DFT results

LAK on r2SCAN geometries gives a Ga atom (bonded to 5 O; 3.89 Å from the defect) at an O vacancy holding one H (charge -1; as H on metal; the missing O was bonded to 1 In and 3 Zn; nearest metals In at 1.4 Å, Zn at 2.2 Å, Zn at 2.4 Å, Zn at 3.0 Å and In at 3.2 Å) in InGaZnO4 (amorphous) (remark: such values missed their lab check; a learned potential made the glass; metals trap two of the electrons, and in HSE06 such forms are almost never as stable as charge +1; includes a lasting rearrangement of the glass) a ⁷¹Ga quadrupolar coupling constant C_Q of 9.9 MHz.